Compound & Symmetry & Case & Theory & Remark & Result & lab value \\
\hline
SnSiC2 & P63mc & - & GW (G0W0@PBE) & - & theoretical energy band gap 2.2 eV & - \\
TiNbAl6 & Cmmm & -1.5% uniaxial strain along [100] & r2SCAN & - & density of electronic states g(E) within roughly 0.2 eV on either side of the Fermi level 0.283 states/eV per atom; total energy per atom referenced to zero strain 3.524 meV per atom; applied uniaxial stress (σ > 0 for tension) -4.929 GPa & - \\
BiCo₆InN₂ & P4/mmm & - & PET-OMat-S (machine-learned potential) & without LO-TO splitting & top zone-centre optical mode 539 1/cm & - \\
BaSr₂Ti₃O₉ & Cmmm & - & PBE & - & theoretical smallest direct gap 2.079 eV & - \\
C15 ZrZn₂ & Fd3̄m & pressure: 2.5 GPa & MACE-MPA-0 (machine-learned potential) & without LO-TO splitting & top zone-centre optical mode 215 1/cm & - \\
LuAlN₂ & P4/mmm & with the lattice vectors of ScAlN₂ & PBEsol & - & elastic constant C33 657.3 GPa; elastic constant C44 189.7 GPa & - \\
ordered In₀.₈Ga₀.₂Sb & Cm & under biaxial strain of +2.4% in the (001) plane & SevenNet-l3i5 (machine-learned potential) & - & cell volume per atom 36 Å³ per atom & - \\
CdZnSn & P6̄m2 & pressure: 8 GPa & LDA & - & density of electronic states g(E) within roughly 0.2 eV on either side of the Fermi level 0.379 states/eV per atom & - \\
Li2VNbO6 & R3 & - & PBE & - & formation enthalpy -2.4 eV per atom & - \\
SrPbSn2O6 & P4/mmm & - & PBE+U & doubtful & hole effective mass (harmonic mean over directions) 1.443 m_e & - \\
Cd4HgS2Te3 & Cm & - & PBE & doubtful: the gap is so narrow that the bands may be crossed or inverted & theoretical energy band gap 0.1 eV & - \\
WC-type NbN & P6̄m2 & (0001) in-plane biaxial strain of -4.5%, no out-of-plane cell relaxation & RPBE & - & theoretical energy band gap 0.0 eV & unstrained NbN (phase not stated): band gap = 0 eV (a metal, no gap) \\